We ran r²SCAN on Ca2CrO4 (I4/mmm) and found that its density of states within about 0.2 eV of the Fermi level is 0.359 states/eV per atom, its spin polarisation near the Fermi level is 100 % and its largest spin moment on one atom is 1.942 μB.

We ran MVS on Sc4Ti2N (I4/mmm) and found that its density of states within about 0.2 eV of the Fermi level is 0.900 states/eV per atom, its spin polarisation near the Fermi level is -23.86 % and its largest spin moment on one atom is 1.421 μB.